First-principles data

compound & space group & method & calculated band gap [eV] \\
\hline
In2MgSe2Te2 & P1, #1 & DD-RSH-CAM & 2.16 \\